First-principles data

## orthorhombic Ca3Sc2Mn17Ge8 (Amm2)
DFT-PBE results
net magnetization: 0.97 μB/atom

## hexagonal LiRu3Si2 (P6/mmm)
PW91 results
net magnetization: 0.15 μB/atom